With HSE06, we obtain for the (110) surface of cubic HfNbMnCo (F-43m) (6.5-Å-thick slab) a density of states within about 0.2 eV of the Fermi level of 0.466 states/eV per atom, a spin polarisation near the Fermi level of -19.12 % and a largest spin moment on one atom of 4.036 μB.

With LDA, we obtain for the (100) surface of tetragonal RhCo (I41/amd) (3.6-Å-thick slab) a density of states within about 0.2 eV of the Fermi level of 1.927 states/eV per atom, a spin polarisation near the Fermi level of -23.15 % and a largest spin moment on one atom of 1.879 μB.

Calculations on the (10-10) surface of Ti3Ni3GeSi2 (P-62m) (5.3 Å film) with HSEsol yield a density of states within about 0.2 eV of the Fermi level of 0.479 states/eV per atom.

Calculations on the (100) surface of orthorhombic Ba2AuSe (Cmcm) (11.3-Å-thick slab) with r²SCAN+D3(BJ)+SOC (remark: doubtful) yield a density of states within about 0.2 eV of the Fermi level of 0.534 states/eV per atom.